DFT results

- Os₄Ta₃Li (R3̄m): r2SCAN meta-GGA bulk elastic modulus 269 GPa
- CsLi2Bi (P63/mmc): r2SCAN+rVV10 bulk elastic modulus 16 GPa